Crystal & Space group & Functional & Theoretical energy band gap [eV] \\
\hline
Bi$_{2}$Se$_{2}$S & R$\bar{3}$m, no. 166 & HSE06 hybrid DFT & 0.81 \\
Zn$_{5}$Al$_{3}$ & Cmmm, no. 65 & r2SCAN meta-GGA & 0.00 \\